{"compound": "amorphous SiO2 with 4.1 × 10¹⁴ F atoms/cm²", "system": "etch step (*O)2SiF2 + H2O(g) → (*O)SiF2(OH) + *OH (H2O breaking the Si-O back bond), site: Si, initial bonds: F 1.56 Å, F 1.58 Å, O 1.60 Å, O 1.61 Å, bond broken: 1.61 Å, cell area: 1.45 nm²", "method": "r2SCAN+rVV10", "remark": "one patch of a glass that a learned potential made; one site of one small amorphous model; the surface is metastable, as it has a lower form", "length of the new Si-O bond in the product [Å]": 1.62, "length of the new O-H bond in the product [Å]": 0.97}